- NbTa$_{3}$C$_{4}$ (space group Fmm2): HSE06 calculated band-gap energy 0.00 eV
- ZnRh$_{2}$Np$_{2}$ (space group P4/mbm): PBEsol+SOC near-Fermi-level density of states (DOS, window half-width ≈ 0.2 eV) 2.133 states/eV per atom, maximum local spin moment 2.879 Bohr magnetons, magnitude of the largest atomic orbital magnetic moment 2.515 Bohr magnetons
- SbAs$_{5}$S$_{3}$Se$_{6}$ (space group Cm), [100] axis strained uniaxially by -1.5%: r2SCAN+D3(BJ) electron effective mass 0.18 m_e
- pyrochlore bismuth pyrostannate (space group Fd$\bar{3}$m), [110] axis strained uniaxially by -1%: PET-MAD-S 1.6+D3(BJ) (machine-learned potential) volume per atom 13.5 Å3/atom
- ReKF$_{6}$ (space group Fm$\bar{3}$m), [110] axis strained uniaxially by +3%: PBEsol spin polarization near the Fermi level 100 %, maximum local spin moment 1.523 Bohr magnetons, strain energy 0.230 meV/atom, uniaxial stress (+ tensile, − compressive) 0.129 GPa
- alpha-PbO2-type magnesium hydride: r2SCAN electron effective mass 0.53 m_e
- CuFe$_{2}$Ta$_{3}$ (space group P4/mmm): MACE-MPA-0 (machine-learned potential) bulk modulus K 172 GPa
- 3R-niobium disulphide, 2 GPa: r2SCAN+D3(BJ) a-axis length 3.309 Å, lattice parameter c 17.64 Å, D$_{calc}$ 4.676 g/cc, average nearest-neighbor distance 2.460 Å, shortest Nb–neighbor distance in the first coordination shell 2.458 Å, distance from niobium to the furthest atom in its first coordination sphere 2.465 Å; vs experiment: NbS2 (rhombohedral, R3m) at ambient pressure: a = 3.33, c = 17.891 Å, density 4.4 g/cm³ (298 K)
- TiCrSiC$_{3}$ (space group P3m1): WC total magnetic moment per atom 0.31 μB per atom
- ZnInCsSe$_{2}$ (space group Cmme): PBEsol volume per atom 32.7 Å3/atom
- In3Al2P5 (space group R3m): r2SCAN a-axis length 4.049 Å, lattice parameter c 49.74 Å, D$_{calc}$ 3.902 g/cc, average nearest-neighbor distance 2.448 Å, shortest P–neighbor distance in the first coordination shell 2.355 Å, distance from phosphorus to the furthest atom in its first coordination sphere 2.563 Å
- RhSn2 (space group Cmce): HSE12 calculated band-gap energy 0.00 eV; vs experiment: RhSn2 (C16, I4/mcm): band gap 0 eV (a metal, no gap)